Calculated properties

A (110)-oriented surface of titanium tantalum silicide (TiTaSi4) [F222, No. 22] (6.3 Å film) was studied in DFT-PBE, where its surface energy γ equals 2.41 J/m^2. Within DFT-PBE, V_Nb (q = 0) in potassium niobium oxide (KNbO3) [Pm, No. 6] (30-atom cell) is found to have a mean outward relaxation of the nearest neighbours around the defect of -0.184 angstrom and a largest atomic shift in the host crystal of 0.910 angstrom. A (010)-oriented surface of palladium cobalt silicide (Pd4Co2Si3) [Amm2, No. 38] (20.6 Å film) was studied in DFT-PBE, where its DOS near EF (about ±0.2 eV) equals 0.607 states/eV per atom, its spin polarization ratio near the Fermi energy equals -31.98 % and its highest spin moment of any atom equals 0.867 μB. Within PET-MAD-S 1.6 (machine-learned potential), TiSi3O8 [C222, No. 21] is found to have a volume per atom of 9.2 Å³/atom. Within DFT (LDA), a (110)-oriented Heusler MnCo2Si surface (3.9 Å film) is found to have a mean NN distance of 2.321 angstrom, a film thickness t from the outermost nuclear positions of 2.213 angstrom and a minimum interatomic distance of 2.314 angstrom. Within DFT-PBE, V substituting for Zr in Zr2Ir [I4/mcm] (1 in 16) is found to have a DOS near EF (about ±0.4 eV) of 1.126 states/eV per atom. Within DFT-PBEsol, a freestanding sheet of SnPtSSe3 [Pm, No. 6] (4 layers) (remark: doubtful: the gap is so narrow that the bands may be inverted) is found to have a directionally averaged hole effective mass (harmonic mean) of 0.523 mₑ. Within DFT-PBE, the (001) surface of rock-salt YN [Fm-3m] (12.3 Å film) is found to have an E_vac − E_CBM of 2.99 eV. Within DFT (LDA), a freestanding sheet of 1T-TaS2 (5 layers) is found to have a DOS near EF (about ±0.2 eV) of 0.484 states/eV per atom. Within DFT-PBE, a (010)-oriented CrB-type YGe surface (16.1 Å film) is found to have a mean NN distance of 2.850 angstrom, a film thickness t from the outermost nuclear positions of 13.54 angstrom and a minimum interatomic distance of 2.691 angstrom. A (11-20)-oriented surface of barium silicide (BaSi2) [P6/mmm, No. 191] (6.1 Å film) was studied in DFT (LDA), where its E_vac − EF equals 3.49 eV. Within DFT-PBE, a slab model of the (100) surface of Sn (about 12 Å thick, with In for the outermost Sn) is found to have a calculated electronic band gap of 0.00 eV. Within PBEsol+U, VO2(R) is found to have a DOS near EF (about ±0.2 eV) of 0.502 states/eV per atom, a spin polarization ratio near the Fermi energy of 100 % and a highest spin moment of any atom of 1.156 μB. Within DFT-PBEsol, a (11-20)-oriented ordered Sn0.25Si0.75 surface [P3m1, No. 156] (8.0 Å film, hydrogen-capped) is found to have an E_vac − E_CBM of 3.24 eV. The (11-20) surface of Cd2AsCl [P3m1] (6.6 Å film) was studied in WC, where its ionization potential (IP) equals 5.31 eV. hafnium tantalum niobium nitride (HfTaNb2N4) [P3m1, No. 156] was studied in RPBE, where its DOS near EF (about ±0.4 eV) equals 0.239 states/eV per atom.